Formula & Case & Method & Remark & Excess normal force per unit width per face along the 6.20 Å cell edge (positive in tension) [N/m] & Excess stress per surface transverse to the 6.20 Å cell edge (positive values tensile) [N/m] & Absolute excess shear stress per surface along the 6.20 Å lattice vector [N/m] \\
\hline
a free-standing (0001) film of 2 cation layers cut from wurtzite (P63mc) AlN & 2×2 cell, with 3 × (OH⁻ added on the positive face and H⁺ added on the negative face) per 33 Å² cell, faces named by its polarization as cut & r2SCAN+rVV10 & not checked against measurements; the film left that phase as it relaxed, and what it became depends on the search; the phase may yet survive in DFT & 2.36 & 2.41 & 0.12 \\